{"compound": "perovskite SrZrO3 with 1 Mg for Zr and 2 Ta for Zr in 8 formula units", "system": "lowest arrangement found, stress-free, space group P-1", "method": "r²SCAN+rVV10", "remark": "not checked against measurements", "mean bond length of Zr [Å]": 2.090, "shortest bond of Zr [Å]": 2.058, "effective coordination number of Zr": 6, "largest displacement of Zr from its ideal site [Å]": 0.00, "largest displacement of O from its ideal site [Å]": 0.52}
{"compound": "P21/c monoclinic phase of Hf₀.₅Zr₀.₅O₂ with Sn dopants occupying 6.25% of cation sites", "system": "in-plane lattice fixed to the polar phase's (111) plane at 0% biaxial strain, most stable orientation of this phase, one Hf₁₅Zr₁₅Sn₂O₆₄ special quasirandom structure", "method": "r²SCAN+rVV10", "remark": "the monoclinic phase is strongly distorted", "mean bond length of Zr [Å]": 2.126}